PBE0-D3(BJ)//ωB97X-D3(BJ) run on the gas-phase dissociative ionization e⁻ + Sc(vinyl)3 → Sc(vinyl)2⁺ + C2H3 + 2 e⁻ (remark: not checked against measurements) finished: thermodynamic threshold energy at 0 K = 8.97 eV